Computed values

With MS1, we obtain for IrCuAl2 (Cmme) (remark: doubtful: it includes the strain energy of another functional's geometry) an enthalpy of formation of -0.7 eV per atom.